DFT results

| Crystal | Symmetry | Functional | Remark | ΔE_mix vs. Pmmn MgCu2O3 and Pmmn MgCo2O3 [meV per atom] |
|---|---|---|---|---|
| MgCoCuO3 | #31 | LDA | doubtful: it includes the strain energy of another functional's geometry | 1.791 |